First-principles data

FrAuH2 (space group R-3m)
functional: r2SCAN+rVV10 shifted to the HSE06 gap
refractive index at long wavelengths: 2.00
electronic permittivity: 4.02
refractive index at 589 nm: 2.08
birefringence at long wavelengths: 0.046
birefringence at 589 nm: 0.041
Abbe number: 19

K2NaYF6 (space group Fm-3m)
functional: r2SCAN shifted to the HSE06 gap
refractive index at long wavelengths: 1.40
electronic permittivity: 1.97
refractive index at 589 nm: 1.41
Abbe number: 96
onset of direct absorption at 1 per μm: 8.75 eV
calculated onset above band gap: 0.17 eV

PuHCl<sub>5</sub> (space group C2/c, monoclinic)
functional: r2SCAN+rVV10 shifted to the HSE06 gap
refractive index at long wavelengths: 1.91
electronic permittivity: 3.63
refractive index at 589 nm: 2.00
birefringence at long wavelengths: 0.233
birefringence at 589 nm: 0.294
onset of direct absorption at 1 per μm: 2.48 eV

C14H14ClNO5 (space group P21)
functional: r2SCAN+rVV10 shifted to the HSE06 gap
refractive index at long wavelengths: 1.70
electronic permittivity: 2.90
refractive index at 589 nm: 1.74
birefringence at long wavelengths: 0.228
birefringence at 589 nm: 0.255
Abbe number: 28

NaMg2InF8 (space group Cmmm)
functional: r2SCAN shifted to the HSE06 gap
refractive index at long wavelengths: 1.40
electronic permittivity: 1.97
refractive index at 589 nm: 1.41
birefringence at long wavelengths: 0.015
birefringence at 589 nm: 0.016
Abbe number: 97

C<sub>12</sub>H<sub>20</sub>CoN<sub>2</sub>O<sub>12</sub> (space group P-1, triclinic)
functional: r2SCAN+U+rVV10 shifted to the HSE06 gap
refractive index at long wavelengths: 1.76
electronic permittivity: 3.09
refractive index at 589 nm: 1.82
birefringence at long wavelengths: 0.491
birefringence at 589 nm: 0.594
Abbe number: 15

KPuGeS<sub>3</sub> (space group P2<sub>1</sub>/m, monoclinic)
functional: r2SCAN+rVV10 shifted to the HSE06 gap
refractive index at long wavelengths: 2.51
electronic permittivity: 6.29
refractive index at 589 nm: 2.73
birefringence at long wavelengths: 0.556
birefringence at 589 nm: 0.822
onset of direct absorption at 1 per μm: 1.59 eV

Na<sub>2</sub>Cd<sub>2</sub>O<sub>3</sub> (space group P2<sub>1</sub>/c, monoclinic)
functional: r2SCAN shifted to the HSE06 gap
refractive index at long wavelengths: 2.01
electronic permittivity: 4.06
refractive index at 589 nm: 2.26
birefringence at long wavelengths: 0.127
birefringence at 589 nm: 0.355
onset of direct absorption at 1 per μm: 1.54 eV

Li3BiO3 (space group P-1)
functional: r2SCAN shifted to the HSE06 gap
refractive index at long wavelengths: 1.98
electronic permittivity: 3.91
refractive index at 589 nm: 2.05
birefringence at long wavelengths: 0.050
birefringence at 589 nm: 0.055
Abbe number: 19

RbTlB<sub>2</sub>Cl<sub>8</sub> (space group P-3, trigonal)
functional: r2SCAN+rVV10 shifted to the HSE06 gap
refractive index at long wavelengths: 1.72
electronic permittivity: 2.96
refractive index at 589 nm: 1.74
birefringence at long wavelengths: 0.008
birefringence at 589 nm: 0.009
Abbe number: 42

Na<sub>2</sub>In<sub>2</sub>Se<sub>3</sub>S (space group C2, monoclinic)
functional: r2SCAN+rVV10 shifted to the HSE06 gap
refractive index at long wavelengths: 2.22
electronic permittivity: 4.92
refractive index at 589 nm: 2.37
birefringence at long wavelengths: 0.088
birefringence at 589 nm: 0.073
onset of direct absorption at 1 per μm: 2.59 eV

SrCr<sub>2</sub>O<sub>4</sub> (space group Pnma, orthorhombic)
functional: r2SCAN+U shifted to the HSE06 gap
refractive index at long wavelengths: 2.11
electronic permittivity: 4.43
refractive index at 589 nm: 2.16
birefringence at long wavelengths: 0.049
birefringence at 589 nm: 0.051
Abbe number: 31